Calculated properties

F-adsorbed Au(100) (θ = 3.0 F/nm², initially adsorbate-free surface), reaction HF(g) → F(surface) + 1/2 H2(g), lateral cell area of 1.34 nm²; RPBE//r2SCAN+rVV10 (remark: r2SCAN+rVV10 missed its lab check); coverage-averaged reaction energy, 0 → this coverage: 1.02 eV
Mo(acac)3* → Mo(CH3C(O)CC(CH3)O)(acac)2* + H* on acac-modified Mo(110) (acac coverage 1.1 nm⁻²), 1.75 nm² cell, acac: acetylacetonate; r2SCAN+rVV10//rev-vdW-DF2 (remark: the same calculation in rev-vdW-DF2 missed its lab check on clean surfaces' barriers; the layer rearranges into a higher form than its reference, and a lower one may exist; the search may have missed a lower arrangement of the layer); forward barrier Ea,fwd, referenced to the adsorbed reactant: 0.36 eV; ETS − E(gas-phase reactant): -6.00 eV; transition-state energy relative to that on the clean surface, both referenced to the gas phase: 0.40 eV
HfZrO4 (Pc), Y on Zr's site next to a vacancy of O, on the O site with 1 Hf + 2 Zr neighbours at a mean 2.11 Å, net spin 1 μB at charge 0 and 0 μB at charge -1, in a metastable form at charge -1; HSE06 (remark: the pair isn't bound at some charges); (0/-) charge transition level above the VBM: 4.44 eV; (0/-) charge transition level below the CBM: 1.18 eV
m-ZrO2, Cl incorporated on the O sublattice paired with N incorporated on the O sublattice, charge +3, spin 1/2, on the O site with 3 Zr at a mean 2.09 Å and the O site with 3 Zr at a mean 2.09 Å, about C1 symmetry, nucleus: Zr with 6 O at 2.07 to 2.34 Å and 1 N at 2.26 Å, 2.26 Å from the atom with the most spin; DD-PBE0 on HSE06 geometries; quadrupolar coupling constant of ⁹¹Zr: 30.1 MHz; Voronoi spin population of the atom: -0.004 electrons
α-cristobalite SiO2 (101) with silanol number αOH = 4.9 nm⁻² (single silanols), O atom (in C2H7O3Si; bonded to C and Si; one of 2 alike) of the adsorbed product of the step O-Si(nPr)(OMe)2* + H2O → O-Si(OH)(OMe)2* + C3H8 (earlier: Si(nPr)(OMe)3 binds at O-H and loses OMe as MeOH), surface coverage 0.61 nm⁻²; HSE06 ΔSCF on r2SCAN+rVV10 geometries (remark: not checked against measurements; the product may have lower forms); core-level O 1s binding-energy shift (relative to O bonded to C and Si in gaseous Si(nPr)(OMe)3): 0.45 eV
wet-etch reaction in which liquid water breaks the Ge-Ge bond of germanium modeled as a GeH2(GeH3)-GeH3 cluster, direct mechanism in pure water, no adduct, 2 extra explicit H2O, alternative to the lowest-energy path found; LC-ωPBE-D3(BJ)/SMD//B3LYP-D4 (remark: this method missed its lab check; rough, as a constrained structure stands in for a saddle; ωB97M-V's barriers for Ge and SiGe are far above those from measured etch rates); largest free energy barrier at 25 °C measured from the reactants or any preceding minimum: 196.7 kJ mol⁻¹
the aqueous cleavage of the Si-Si bond of SiH3-SiH3 (a cluster model of silicon) by HF2⁻, 1 further explicit water, etchant at 1 mol/L, associative path; ωB97M-V/C-PCM//B3LYP-D4 (remark: this method missed its lab check; in ωB97M-V/SMD it lies below a neighboring minimum, so is no barrier from that side; the vibrations don't confirm a saddle; with so few waters the separated reactants lie too high, so the etchant seems too reactive); activation free energy from the separated reactants to the first transition state (Si–F bond formation) at 25 °C: 58.9 kJ mol⁻¹
amorphous Ga-Zn-O with Ga:Zn = 2:1, O atom (bonded to 1 Ga and 3 Zn at 1.89 to 2.33 Å), no defects, quench #7; LAK on r2SCAN geometries (remark: such values missed their lab check; a learned potential made the glass); ¹⁷O quadrupolar coupling constant C_Q: 3.45 MHz
third transition state in the aqueous cleavage of the Si-N bond of Si(NH2)2(OH)-NH2 (a cluster model of silicon nitride) by HF with H3PO4, 3 further explicit waters, etchant at 1 mol/L, its parts already together, associative path; at this point: H transfer; ωB97M-V/SMD//B3LYP-D4; bond order (Wiberg) of the Si–N linkage to the departing fragment: 0.50; central Si atomic charge (IAO): 1.88 e; leaving N atom charge (IAO): -0.78 e
dangling bond on a Si atom bound to one other Si and two O atoms in the vicinity of the SiO2 interface on (110) Si0.75Ge0.25 pseudomorphic to Si, 1.4 Å into the amorphous SiO2 from interface 1, total charge 0, reaction: Si• + H2S → Si-SH + H; r2SCAN+rVV10 + transition-state theory with a kT/h prefactor (remark: one path at one site in one model; the bonds that change differ from those named; the released atom ends up bonded, not free; may include a change elsewhere in the stack; not checked against measurements); log10 kr (s⁻¹, ZPE-corrected, T = 125 °C): -5.2; log10 kr (s⁻¹, ZPE-corrected, T = 400 °C): 2.4
GaN, Li incorporated on the Ga sublattice paired with Be at an interstitial site, net magnetization 1 μB (q = +1), 0 μB (q = 0); DD-r2SCAN + one-dimensional multiphonon theory with HSE06 coupling (remark: it has rearranged away from the named sites; the same atoms are lower as another defect; from an extrapolated curve; near or past the s-wave limit, so it only shows fast capture; such values missed their lab check badly, and real capture can be far faster); direct nonradiative multiphonon hole capture cross section at T = 300 K, initial charge state 0: 6.5e-14 cm²
transition state for gas-phase ligand exchange between RuOF4 and Al(CH3)2Cl to give RuOClF3 and Al(CH3)2F, elementary reaction 1 of 2 in the spin-singlet route; ωB97X-D3(BJ); r_Al–F (bond formed during the reaction): 2.05 angstrom; Al–F Mayer BO (bond made in the reaction): 0.24
Ge(100)-(2×1), with one SH and one H on each dimer, and every SH on the same side of the row, Hf atom (in C6H18HfN3; bonded to 3 N, and to S of the surface) of the adsorbed product of the step S-H* + Hf(NMe2)4 → S-Hf(NMe2)3* + HNMe2, coverage 0.78 per nm²; r2SCAN on r2SCAN+rVV10 geometries (remark: the product may have lower forms); ground-state Bader charge of Hf: 2.24 e; q_Bader(Hf) with the core hole (hole charge included): 2.20 e; ΔN_Bader of the adsorbate (core-hole state minus ground state, overestimates charge transfer): 0.30
cubic NbC (Fm-3m), vacancy-mediated migration of Hf, on the Nb sublattice, in a pair with one Nb vacancy; optB86b-vdW on r2SCAN geometries (remark: not checked against measurements); vacancy–solute binding energy, positive for attraction: -0.04 eV
polar orthorhombic HfO2 (Pca2_1), native O interstitial paired with a native O interstitial, charge -1, spin 1/2, about C1 symmetry, nucleus: Hf with 7 O at 2.05 to 2.24 Å, 2.05 Å from the atom with the most spin; PBEsol on HSE06 geometries (remark: this charge is never the stable one; the electron may be partly the host's own); Voronoi spin population of the atom: -0.006 electrons
product complex of the gas-phase protolysis Rh(EtCp)(chd) + N2H4 → Rh(NH2NH)(chd) + EtCpH, singlet; EtCpH: 1-ethylcyclopentadiene, chd: 1,3-cyclohexadiene; ωB97X-D3(BJ); r_H–C (bond formed during the reaction): 1.10 angstrom; H–C Mayer BO (bond made in the reaction): 0.89
amorphous In-Ga-Zn-O (In:Ga:Zn = 2:3:1), O atom (neighbours Ga at 1.83 Å (which has 5 O), Ga at 1.96 Å (5 O), In at 2.26 Å (5 O)), no defects, quench no. 1, restructured to lower energy, spectral broadening 1 eV, energy calibration based on the experimental peak position of ZnO; LAK with a full core hole on r2SCAN geometries (remark: not checked against measurements; a learned potential made the glass); absolute height of the 1st of 2 peaks in the oxygen K-edge absorption spectrum: 0.97 Mb; σ_abs at O K-edge peak 2 of 2: 1.21 Mb
orthorhombic Cu2Lu (Imma), no grain boundaries, completely diffuse surface scattering, orientation average; r2SCAN + SOC + a Boltzmann size-effect model (remark: not checked against measurements; its bulk resistivity comes from a calculation that missed its lab check); 295 K resistivity of a 5 nm-thick film: 35.7 uOhm cm; 295 K resistivity of a 10 nm-thick film: 28.5 uOhm cm; 295 K resistivity of a 20 nm-thick film: 24.7 uOhm cm; 295 K resistivity of a 50 nm-thick film: 22.6 uOhm cm
elementary step *AlCl → *Al + *Cl on Rh(100); optB88-vdW//rev-vdW-DF2 (remark: this method puts whole depositions too far uphill); ΔE_rxn (species adsorbed separately): 0.15 eV
amorphous In-Ga-Zn-O (In:Ga:Zn = 1:1:2), O atom (neighbours Zn at 1.86 Å (which has 4 O), Zn at 1.99 Å (4 O), Zn at 2.01 Å (4 O), Zn at 2.18 Å (5 O)), no defects, quench #6, broadening = 1 eV, energy calibrated to expt. ZnO peak; r2SCAN with a full core hole (remark: not checked against measurements; a learned potential made the glass); absolute height of the 1st of 3 peaks in the oxygen K-edge absorption spectrum: 1.07 Mb; σ_abs at O K-edge peak 2 of 3: 0.59 Mb; O K-edge NEXAFS cross section at the 3rd of 3 maxima: 0.49 Mb
silicon vacancy (V_Si) in the vicinity of the Si(111)-SiO2 interface, 8.0 Å into the Si from interface 1, at a site bonded to 4 Si; HISS (remark: one site in one model; one charge is only metastable; the same calculation in HSE06 missed its lab check); energy of the +2/+1 charge transition level above the valence-band maximum of silicon: -0.01 eV
C_O + H near the interface of amorphous HfO2 on amorphous InGaZnO4, within non-crystalline InGaZnO4, 1.0 Å from interface no. 2; r2SCAN (remark: one site in one model; the passivant doesn't stay bonded at the defect; this method missed its lab check); equilibrium O-H bond length, charge state +7: 0.975 angstrom; ν̃_harm(O-H), charge state +7: 3559 cm⁻¹; anharmonic ν(O-H), q = +7: 3334 cm⁻¹; harmonic ω(O-D) at charge state +7: 2591 cm⁻¹; anharmonic O-D stretch wavenumber at charge state +7: 2472 cm⁻¹
gas-phase ion-pair formation e⁻ + SbMe2(OiPr) → SbMe2⁻ + OiPr⁺ (rearranged) + e⁻; B2GP-PLYP-D3(BJ)//ωB97X-D3(BJ) (remark: not checked against measurements); thermochemical threshold at 0 K: 7.88 eV
an isolated pair of neutral Ru and Bi atoms, lowest electronic state found, head-on collision, by centre-of-mass energy; scalar-relativistic CCSD(T) (remark: not checked against measurements; lacks spin-orbit coupling, which matters here; less sure, as one determinant describes the pair poorly); internuclear separation at closest approach for E = 100 eV: 1.271 angstrom